Computed values

formula & space group & theory & remark & result \\
\hline
HgP$_{2}$ & P6$_{3}$/mmc & HSE06 & doubtful: it relaxed to a cell whose proportions differ from the given one's by over 8%; without LO-TO splitting & highest zone-center phonon frequency 547 cm⁻¹ \\
Sr$_{2}$TlTaO$_{6}$ & Fm$\bar{3}$m & HSE06 & without LO-TO splitting & highest zone-center phonon frequency 874 cm⁻¹ \\
In$_{5}$GaP$_{4}$Sb$_{2}$ & C222 & HSE06 & - & formation energy -0.26 eV per atom \\
ZrOsGe & P-62m & PBEsol & - & density of states within about 0.2 eV of the Fermi level 0.455 states/eV per atom \\